r2SCAN+rVV10 gives vacancy-ordered double perovskite K2TiCl6 (Fm-3m) a mean electron mass of 3.02 electron masses. r2SCAN+rVV10 gives BiCaClO2 (No. 11) a mean electron mass of 0.88 electron masses. r2SCAN+rVV10 predicts that tin(IV) dichloride difluoride (No. 139) has a mean electron mass of 0.69 electron masses. r2SCAN meta-GGA gives Cl4In2O2Zn (No. 12) a mean electron mass of 0.43 electron masses. r2SCAN+rVV10 predicts that gasparite-(La) (lanthanum orthoarsenate) has a mean electron mass of 0.56 electron masses. r2SCAN+rVV10 gives Hg2BeF6 (C2/c) a mean electron mass of 0.40 electron masses. r2SCAN+rVV10 predicts that BiClO2Zn (No. 11) has a mean electron mass of 1.00 electron masses. r2SCAN+rVV10 predicts that lithium hexafluorogermanate (No. 162) has a mean electron mass of 0.88 electron masses. r2SCAN+rVV10 gives BiClO2Sr (No. 63) a mean electron mass of 0.70 electron masses. r2SCAN+D4 predicts that Cd2Cl6Hg (No. 2) has a mean electron mass of 0.59 electron masses. r2SCAN meta-GGA gives F6ITl (No. 148) a mean electron mass of 1.40 electron masses. r2SCAN+D4 predicts that cadmium(II) chloride (No. 141) has a mean electron mass of 0.42 electron masses.